Calculated properties

compound	case	method	remark	result
M-phase (P21/c) HfO2 (001) film with 6 layers of metal ions and vacuum on both sides	H2O adsorbed on both faces, 4 per 26 Å² on each	r2SCAN+rVV10	not checked against measurements	average Bader charge per cation in cation layer 1 from each surface, both sides averaged 2.66 e; average Bader charge per cation in cation layer 2 from each surface, both sides averaged 2.65 e; average Bader charge per cation in cation layer 3 from each surface, both sides averaged 2.65 e
free-standing (100) slab of nonpolar orthorhombic (Pbcn) ZrO2 with 4 cation layers	pristine surface, indexed using lattice parameters 5.0, 5.6 and 5.2 Å	r2SCAN+rVV10	not checked against measurements; the Pbcn crystal isn't quite a minimum; the film left that phase as it relaxed, and what it became depends on the search	average Bader charge per cation in cation layer 1 from each surface, both sides averaged 2.58 e; average Bader charge per cation in cation layer 2 from each surface, both sides averaged 2.66 e
M-phase (P21/c) Hf0.5Zr0.5O2 (100) film with 6 layers of metal ions and vacuum on both sides	interleaved Hf and Zr planes, each face modified by 2 replacement(s) of one O with 2 F per 27 Å² cell	r2SCAN+rVV10	not checked against measurements	average Bader charge per cation in cation layer 1 from each surface, both sides averaged 2.76 e; average Bader charge per cation in cation layer 2 from each surface, both sides averaged 2.68 e; average Bader charge per cation in cation layer 3 from each surface, both sides averaged 2.67 e